Calculated properties

## YAuSnS3 (space group Pnma, no. 62)
r²SCAN results
field gradient Vzz (Au): -43.9 ×10²¹ V/m²
field gradient's asymmetry (Au): 0.08
quadrupole coupling size (Au): 581 MHz
highest NQR line (Au): 291 MHz

## Cs2KHgCl5 (space group Cmc21)
r2SCAN+rVV10 results
field gradient Vzz (Hg): 6.87 ×10²¹ V/m²
field gradient's asymmetry (Hg): 0.08

## Ca2Ir2Zn3 (space group C2/m, no. 12)
r²SCAN results
field gradient Vzz (Ir): 23.3 ×10²¹ V/m²
field gradient's asymmetry (Ir): 0.51

## YScZr (space group C2/m, no. 12)
r²SCAN results
field gradient Vzz (Y): -5.37 ×10²¹ V/m²
field gradient's asymmetry (Y): 0.18
field gradient Vzz (Sc): 0.53 ×10²¹ V/m²
field gradient's asymmetry (Sc): 0.81
quadrupole coupling size (Sc): 2.81 MHz
highest NQR line (Sc): 0.560 MHz

## Zr4AuC3 (space group P63/mmc, no. 194)
r²SCAN results
field gradient Vzz (Au): -20.3 ×10²¹ V/m²
field gradient's asymmetry (Au): 0.00
quadrupole coupling size (Au): 269 MHz
highest NQR line (Au): 134 MHz

## Sc8OsAg2 (space group C2/m, no. 12)
r²SCAN results
field gradient Vzz (Os): -18.7 ×10²¹ V/m²
field gradient's asymmetry (Os): 0.57
quadrupole coupling size (Os): 389 MHz
highest NQR line (Os): 205 MHz

## Sr2PtAu3 (space group Pmm2, no. 25)
r²SCAN results
field gradient Vzz (Pt): 15.5 ×10²¹ V/m²
field gradient's asymmetry (Pt): 0.09

## ThCr2Si2-type SmIr2Si2
r²SCAN results
field gradient Vzz (Ir): -3.66 ×10²¹ V/m²
field gradient's asymmetry (Ir): 0.00
quadrupole coupling size (Ir): 72.2 MHz
highest NQR line (Ir): 36.1 MHz